Calculated properties

Within r2SCAN, Sc2Rh4GaSn (space group R-3m) is found to have an interband ε2 (0.5 eV) of 13, an interband ε2 (0.75 eV) of 11, an interband ε2 (1 eV) of 14, an interband ε2 (1.25 eV) of 19, an interband ε2 (1.5 eV) of 25 and an interband ε2 (2 eV) of 16.